Computed values

Calculations on the reaction Zn-O-H* + Hf(NMe2)4 → Zn-O-Hf(NMe2)3* + HNMe2 (next cycle's ligand exchange; following O-H* + ZnMe2 → O-ZnMe* + CH4 and then O-ZnMe* + H2O → O-Zn(OH)* + CH4; the grafted Zn is bonded to one O and one OH of the surface) on α-cristobalite SiO2(101) with 4.9 single silanols per nm² (1.63 nm² cell) with transition-state theory on HSE06-D3(BJ)//r2SCAN+rVV10 (remark: r2SCAN+rVV10 missed its lab check on barriers; a barrierless path may exist; a lower path may exist; the products lie above the transition state) yield a log10 of the rate constant of crossing the barrier in s⁻¹ (from the adsorbed state, 100 °C) of 8.4, a log10 of the rate constant of crossing the barrier in s⁻¹ (from the adsorbed state, 200 °C) of 9.4, a log10 of the rate constant of crossing the barrier in s⁻¹ (from the adsorbed state, 300 °C) of 10.0 and a log10 of the rate constant of crossing the barrier in s⁻¹ (from the adsorbed state, 400 °C) of 10.4.

With r2SCAN + T-matrix and Boltzmann transport, we obtain for a zirconium dopant on an aluminum site in wurtzite AlN (#186) (uncharged defect with 1 unpaired spin, mean over directions) (remark: this method missed its lab check; leaves out scattering by the defect's spin or reorientation; the change in the bonds probably reaches beyond the atoms calculated; the force constants are rough) a threshold defect concentration (lowering the lattice thermal conductivity at 300 K by 10%) of 1.2e+18 cm⁻³ and a threshold defect concentration (lowering the lattice thermal conductivity at 300 K by 50%) of 2.4e+19 cm⁻³.

Calculations on the reaction AlI2* + CuI* → AlI3* + Cu* on Al-terminated θ-CuAl2(001) with rev-vdW-DF2 (remark: this method puts whole depositions too far uphill; the surface itself rearranges) yield a reaction energy (each species adsorbed separately) of 0.34 eV.

With DD-r2SCAN, we obtain for interstitial H next to interstitial H in zinc-blende InP (F-43m) (in its lowest form at each charge) a lowest principal value of the elastic dipole (positive if it expands the crystal) (charge 0) of 2.0 eV, a middle principal value of the elastic dipole (positive if it expands the crystal) (charge 0) of 2.8 eV and a highest principal value of the elastic dipole (positive if it expands the crystal) (charge 0) of 2.8 eV.

Calculations on an O atom (bonded to 2 In and 2 Zn; 2.79 Å from the defect) at an O vacancy (charge +2; the missing O was bonded to 2 In and 2 Zn; nearest metals Zn at 1.8 Å, In at 2.3 Å, Zn at 2.9 Å, In at 2.9 Å and Zn at 3.2 Å) in amorphous In-Ga-Zn oxide (In:Ga:Zn = 2:1:2) with HSE06 on r2SCAN geometries (remark: such values missed their lab check; a learned potential made the glass) yield a quadrupole coupling C_Q of ¹⁷O of -2.11 MHz.

With HSE06//r2SCAN+rVV10, we obtain for HfO2 (amorphous, initially bare) after HBr adsorption to a surface coverage of 2.5 per square nanometer (cell area 1.20 nm²) (remark: a rebuilt layer, which a real surface needn't reach; one patch of a glass that a learned potential made) a highest occupied level of the slab's upper half (relative to vacuum) of -7.32 eV and a lowest unoccupied level of the slab's upper half (relative to vacuum) of -2.41 eV.

With scalar-relativistic MP2, we obtain for a free pair of neutral carbon and manganese atoms (lowest-lying state found, measured from the free-atom dissociation limit) (remark: not checked against measurements) an interaction energy (0.8 Å apart) of 52.00 eV, an interaction energy (0.9 Å apart) of 27.17 eV, an interaction energy (1.2 Å apart) of 1.613 eV, an interaction energy (1.3 Å apart) of -1.250 eV and an interaction energy (1.4 Å apart) of -3.023 eV.

Calculations on a titanium self-interstitial in tetragonal Al3Ti intermetallic (#139) ((Ti-Al)_Al dumbbell interstitial in the D0_22 lattice, axis roughly ∥ ⟨001⟩) with r2SCAN + dilute-defect thermodynamics (remark: not checked against measurements; uses lower magnetic states in which it wasn't relaxed) yield an effective (Arrhenius) formation energy at 300 °C (stoichiometric crystal) of 4.84 eV, an effective (Arrhenius) formation energy at 300 °C (0.2 at.% excess Al) of 5.84 eV and an effective (Arrhenius) formation energy at 300 °C (0.2 at.% excess Ti) of 3.83 eV.